Computed values

With PBEsol on HSE06 geometries, we obtain for Re on Ga's site in wurtzite GaN (P63mc) (charge +1, spin 1/2, about Cs symmetry, nucleus: Ga with 4 N at 1.92 to 2.00 Å, 3.1 Å from the atom with the most spin, mean of 4 alike) a ⁶⁹Ga nuclear quadrupole coupling eQV_zz/h of 19.5 MHz and a N↑ − N↓ in the atom's Voronoi cell of 0.013 electrons.